LAK on r2SCAN geometries gives a Ga atom (bonded to 4 O; to 5 O without the defect; 2.42 Å from the defect) at an O vacancy (charge 0; the missing O was bonded to 2 In and 1 Ga; nearest metals In at 1.7 Å, In at 1.8 Å, Ga at 2.4 Å, Ga at 3.5 Å and In at 3.7 Å) in amorphous phase of InGaZnO₄ (270 K/ps quench) (remark: such values missed their lab check; a learned potential made the glass; includes a lasting rearrangement of the glass) a quadrupole interaction constant C_Q of the ⁷¹Ga nucleus of 46.6 MHz.
r2SCAN+rVV10 predicts that H2 adsorbed on a full inhibitor layer of methanesulfonic acid (bound by MeSO3H + OH* → CH3SO3* + H2O; 0.7 per nm²) on methylated amorphous SiO₂ with 2.8 × 10¹⁴ Si-CH₃/cm² and 1.4 × 10¹⁴ OH/cm² (SiOCH model) (1.45 nm² surface unit cell) (remark: this method missed its lab check on layers' densities and losses; one patch of a glass that a learned potential made; the slab may have a lower form) has an E_ads of the molecule (negative = bound) of -0.07 eV.
ωB97X-D3(BJ) gives the gas-phase oxidative addition Rh(C2H4)Cp + SiH4 → RhH(C2H4)(SiH3)Cp a Hirshfeld charge of Rh in the first reactant of 0.31 e, an internuclear distance of the reacting Si–H bond in the second reactant of 1.48 angstrom, a Mayer bond order in reactant 2 of the Si–H bond involved in the reaction of 0.96 and a Hirshfeld atomic charge q(Si) in the second reactant of 0.29 e.
DD-PBE0 predicts that an O vacancy in amorphous Ga2O3 (180-atom sample no. 2) (remark: a learned potential made the glass; not checked against measurements) has a depth of the thermodynamic transition level ε(+2/0) below the CBM, using the most stable site for each charge of 0.84 eV.
r²SCAN gives interstitial H in a heterostructure of monoclinic HfO₂(001) between TaN(001) electrodes (7.5×10¹³ defects/cm² in monoclinic HfO₂, 8.6 Å from the electrode's outermost atomic layer at interface 1) (remark: one site in one model; only one void was searched; not checked against measurements) an E_f(EF,electrode) relative to molecular H₂ of 0.12 eV.
transition-state theory on rev-vdW-DF2//r2SCAN+rVV10 predicts that the reaction Ru(chd)(CO)3 → Ru(chd)(CO)2* + CO* (Ru(chd)(CO)3 = tricarbonyl(1,3-cyclohexadiene)ruthenium) on clean Ru(0001) surface (A = 1.01 nm², P = 10 Pa) (remark: this method missed its lab check on sticking probabilities) has a log10 of the site-normalised net rate (s⁻¹) at 150 °C, parallel reactions not considered of 4.2, a log10 of the site-normalised net rate (s⁻¹) at 250 °C, parallel reactions not considered of 4.1, a log10 of the site-normalised net rate (s⁻¹) at 350 °C, parallel reactions not considered of 4.1 and a log10 of the site-normalised net rate (s⁻¹) at 450 °C, parallel reactions not considered of 4.1.
HSE gives In on a lattice site neighboring Zn on a lattice site in diamond cubic silicon (charge 0, spin 1/2, about Cs symmetry, nucleus: Si with 4 Si at 2.35 to 2.36 Å, 3.79 Å from the atom with the most spin, mean of 2 alike) (remark: the cell is far too small for this state; the isotropic part lacks core polarization) an isotropic hyperfine constant a(²⁹Si) of -4.40 MHz and an anisotropic HF interaction constant b for ²⁹Si (defined by A∥ = a + 2b) of -3.27 MHz.
r2SCAN+rVV10 predicts that the reaction [C5H7O2]* + Hf(NEtMe)4 → NEtMe* + [C5H7O2]Hf(NEtMe)3* (Hf(NEtMe)4 = tetrakis(ethylmethylamido)hafnium) at a full inhibitor layer of acetylacetone (enol) (bound by Hacac + OH* → C5H7O2* + H2O; 3.3 per nm²) on amorphous HfO2 with 6.7 OH per nm² (1.19 nm² cell) (remark: not checked against measurements; a higher saddle may lie on the way; an unconfirmed saddle; one patch of a glass that a learned potential made) has a TS energy relative to separated reactants of 1.65 eV.
optB88-vdW//rev-vdW-DF2 gives the decomposition of surface-bound BCl₂ to surface-bound BCl and Cl on Mo(110) with 23.2 coadsorbed B atoms per nm² (1.12 nm² surface supercell) (remark: not checked against measurements) a surface reaction energy ΔE, each adsorbate in its own cell of -0.62 eV.
r2SCAN + T-matrix and Boltzmann transport gives N on C's site in C (Fd-3m) (neutral, 1 unpaired electron, 1e20 defects/cm³) (remark: this method missed its lab check; leaves out scattering by the defect's spin or reorientation) a LTC at room temperature with the defect modelled solely by its mass difference ΔM of 2230 W/m·K and a lattice thermal conductivity κL at room temperature including only the force-constant perturbation of the defect of 1150 W/m·K.
optB88-vdW//rev-vdW-DF2 predicts that bond scission in adsorbed WO(N(CH₃)₂) yielding the adsorbates WO and N(CH₃)₂ on the W(110) facet (remark: this method puts whole depositions too far uphill) has a surface reaction energy ΔE, each adsorbate in its own cell of 0.85 eV.